compound, space group, system, functional, atomic volume [Å^3/atom]
YPd2Al3, P6/mmm, +3% isotropic strain within the (10-10) plane, r²SCAN+SOC, 18.1